DFT results

Crystal  Space group  Theory  Remark  Result
monoclinic BiSbNb2Cl16  C2  PET-OMat-S+D3(BJ) (machine-learned potential)  -  cell volume per atom 28.9 Å3/atom
rhombohedral CGe2Si7  R3m  PET-OMat-S (machine-learned potential)  without LO-TO splitting  highest-frequency Γ mode without LO–TO splitting 730 1/cm